DFT results

r2SCAN+rVV10 gives a-Si38Te32Se30 (remark: a learned potential made the glass) a mass density of 3.773 g/cm^3, a Young's modulus of elasticity of 16.7 GPa, a mean coordination number of 2.76, an average bond length of 2.412 Å and a formation energy E_f of -0.161 eV/atom.
r2SCAN+rVV10 gives a-Ta2O5-TiO2 (43.8 mol% TiO2, balance Ta2O5) (remark: a learned potential made the glass) a mass density of 6.700 g/cm^3, a Young's modulus of elasticity of 95.0 GPa, a ⟨CN_cation⟩ of 5.56, an average bond length of 1.946 Å and a formation energy E_f of -3.08 eV/atom.
r2SCAN+rVV10 gives a-Si38S32Ge30 (remark: a learned potential made the glass) a mass density of 3.179 g/cm^3, a Young's modulus of elasticity of 66.2 GPa, a mean coordination number of 3.35, an average bond length of 2.329 Å and a formation energy E_f of -0.131 eV/atom.
r2SCAN+rVV10 gives amorphous Hf73Ti15Zr12 oxide (remark: a learned potential made the glass) a mass density of 8.260 g/cm^3, a Young's modulus of elasticity of 143 GPa, a ⟨CN_cation⟩ of 6.36, an average bond length of 2.090 Å and a formation energy E_f of -3.66 eV/atom.
r2SCAN+rVV10 gives a-SnO2-ZnO-ZrO2-In2O3 (30.4 mol% ZnO, 11.5 mol% ZrO2 and 4.7 mol% In2O3, balance SnO2) (remark: a learned potential made the glass) a mass density of 6.239 g/cm^3, a Young's modulus of elasticity of 117 GPa, a ⟨CN_cation⟩ of 5.46, an average bond length of 2.067 Å and a formation energy E_f of -1.94 eV/atom.
r2SCAN+rVV10 predicts that a-SnO2-GeO2-ZnO (30 mol% GeO2 and 20 mol% ZnO, balance SnO2) (remark: a learned potential made the glass) has a mass density of 5.842 g/cm^3, a Young's modulus of elasticity of 110 GPa, a ⟨CN_cation⟩ of 5.27, an average bond length of 1.990 Å and a formation energy E_f of -1.70 eV/atom.
r2SCAN+rVV10 predicts that a-La2O3-Al2O3-SiO2 (30.5 mol% SiO2 and 28.8 mol% Al2O3, balance La2O3) (remark: a learned potential made the glass) has a mass density of 4.700 g/cm^3, a Young's modulus of elasticity of 81.5 GPa, a ⟨CN_cation⟩ of 5.51, an average bond length of 2.206 Å and a formation energy E_f of -3.46 eV/atom.
r2SCAN+rVV10 predicts that a-HfO2-Y2O3-Al2O3 (23.2 mol% Y2O3 and 5.8 mol% Al2O3, balance HfO2) (remark: a learned potential made the glass) has a mass density of 7.527 g/cm^3, a Young's modulus of elasticity of 132 GPa, a ⟨CN_cation⟩ of 6.29, an average bond length of 2.163 Å and a formation energy E_f of -3.75 eV/atom.
r2SCAN+rVV10 gives a-S66Ge34 (remark: a learned potential made the glass) a mass density of 2.790 g/cm^3, a Young's modulus of elasticity of 17.6 GPa, a mean coordination number of 2.66, an average bond length of 2.234 Å and a formation energy E_f of -0.286 eV/atom.
r2SCAN+rVV10 gives a-Te51Ge29In20 (remark: a learned potential made the glass) a mass density of 5.678 g/cm^3, a Young's modulus of elasticity of 29.1 GPa, a mean coordination number of 3.22, an average bond length of 2.786 Å and a formation energy E_f of -0.0966 eV/atom.
r²SCAN gives Fe76P12Si12 metallic glass (remark: a learned potential made the glass) a mass density of 6.954 g/cm^3, a mean coordination number of 12.3, an average bond length of 2.561 Å and a formation energy E_f of -0.121 eV/atom.
r2SCAN+rVV10 gives amorphous In50Zn30Sn20 oxide (remark: a learned potential made the glass) a mass density of 6.436 g/cm^3, a Young's modulus of elasticity of 105 GPa, a ⟨CN_cation⟩ of 5.20, an average bond length of 2.092 Å and a formation energy E_f of -1.71 eV/atom.
r2SCAN+rVV10 predicts that amorphous Ge40S32Se28 (remark: a learned potential made the glass) has a mass density of 3.851 g/cm^3, a Young's modulus of elasticity of 24.6 GPa, a mean coordination number of 2.75, an average bond length of 2.339 Å and a formation energy E_f of -0.214 eV/atom.
r2SCAN+rVV10 predicts that a-Bi2O3-HfO2-TiO2-TeO2 (26.8 mol% TeO2, 25.4 mol% HfO2 and 7 mol% TiO2, balance Bi2O3) (remark: a learned potential made the glass) has a mass density of 7.845 g/cm^3, a Young's modulus of elasticity of 58.2 GPa, a ⟨CN_cation⟩ of 5.27, an average bond length of 2.194 Å and a formation energy E_f of -1.86 eV/atom.
r2SCAN+rVV10 gives a-Sb47Se33Ge20 (remark: a learned potential made the glass) a mass density of 5.453 g/cm^3, a Young's modulus of elasticity of 27.8 GPa, a mean coordination number of 2.96, an average bond length of 2.677 Å and a formation energy E_f of -0.0217 eV/atom.
r2SCAN+rVV10 predicts that a-Ta2O5-TiO2-SiO2 (21.7 mol% TiO2 and 11.7 mol% SiO2, balance Ta2O5) (remark: a learned potential made the glass) has a mass density of 6.741 g/cm^3, a Young's modulus of elasticity of 89.7 GPa, a ⟨CN_cation⟩ of 5.49, an average bond length of 1.932 Å and a formation energy E_f of -3.04 eV/atom.